Calculated properties

Ta7Mo in P-1, neutral Ta_Mo defect, 32-atom cell / HSE06 hybrid DFT / density of states within about 0.4 eV of the Fermi level 0.992 states/eV per atom
Sc2HfIn in P4/mmm, Lu substituting for Sc, 1 in 16 / HISS / density of states within about 0.4 eV of the Fermi level 0.724 states/eV per atom
ordered In0.5GaAl0.5O3 in C2/c, (110) surface, 13.0 Å film / DFT (PBEsol) / ionization energy 6.8 eV
SrRuSi3 in I4mm / DFT (PBEsol) / energy of formation -0.5 eV/atom
CsCdInP2 in C2/m / rev-vdW-DF2 / mean electron mass 0.13 m_e
In2GaAsSb2 in I-4m2, (100) surface, 4.4 Å film / r2SCAN meta-GGA / ionization energy 5.0 eV
HfTi3Ni2Si4 in Amm2 / SCAN (remark: doubtful: it includes the strain energy of another functional's geometry) / energy of formation -0.8 eV/atom
Au2Sn in I4/mmm, (101) surface, 6.8 Å film / DFT-LDA / density of states within about 0.2 eV of the Fermi level 0.362 states/eV per atom
Ag4CdGe2S7 in Cc, Sn_Ge defect (site 2 of 2), 1 in 4 / PET-OMAD-S (machine-learned potential) / substitution energy 0.0 eV
ordered In0.5Ga0.5O in R-3m, (11-20) surface, 9.0 Å film / HISS (remark: doubtful: it includes the strain energy of another functional's geometry) / surface energy 1.3 J/m2
Mg4Au3Ga in P4/mmm, (110) surface, 4.6 Å film / r2SCAN meta-GGA / density of states within about 0.2 eV of the Fermi level 0.350 states/eV per atom
BaZnGa in P63/mmc, Sr_Ba defect, 1 in 8 / HSE06 hybrid DFT / density of states within about 0.4 eV of the Fermi level 0.710 states/eV per atom
Sr3MnN3 in P63/m, (0001) surface, 10.4 Å film / r2SCAN meta-GGA (remark: doubtful) / surface energy 0.7 J/m2
Ge2Bi2Se5 in P-3m1, sheet, 2 layers / rev-vdW-DF2 / calculated smallest direct gap 0.425 eV
Ag7Cu2 in C2/m, neutral Cu_Ag defect (site 2 of 4), 27-atom cell / r2SCAN meta-GGA / mean outward shift of the defect site's first shell of neighbours -0.046 Å / largest shift of a host atom 0.094 Å
Hf4RhPd in Cmmm, (100) surface, 9.2 Å film / DFT (PBEsol) / density of states within about 0.2 eV of the Fermi level 0.801 states/eV per atom
LaPtInGa2 in P4/nmm, (100) surface, 4.4 Å film / optB88-vdW / work function 3.9 eV
Ni3Cu5 in Fmmm / r2SCAN meta-GGA / calculated band gap 0.0 eV
Ca2Zn2In in P4/mbm, Pb_In defect, 1 in 6 / r2SCAN meta-GGA / lattice constant a 7.627 Å / lattice constant c 4.198 Å / mean distance from the doped site to its 4 nearest neighbours 3.133 Å / change in volume per atom 0.503 %
Ti4CoAl3 in Cm, Ir_Co defect, 1 in 5 / vdW-DF-C09 (remark: doubtful: it includes the strain energy of another functional's geometry) / substitution energy -1.1 eV
neptunium diarsenide in P4/nmm, neutral As_i defect, 24-atom cell, Np-rich / DFT (PBEsol) / defect formation energy 2.7 eV
Pd6AuSn12 in R-3, neutral Vac_Pd defect, 38-atom cell, from the pure elements / r2SCAN meta-GGA (remark: doubtful) / defect formation energy 1.5 eV
Ta2NbWS8 in P3m1, Cl_S defect (site 4 of 8), 1 in 32 / r²SCAN+SOC (remark: doubtful: it includes the strain energy of another functional's geometry) / substitution energy -0.8 eV
Mg4RhAu2Ag in R-3m, Sn_Mg defect (next to 3 Ag, 4 Au, 6 Mg and 1 Rh), 1 in 16 / HSE06 hybrid DFT / density of states within about 0.4 eV of the Fermi level 0.249 states/eV per atom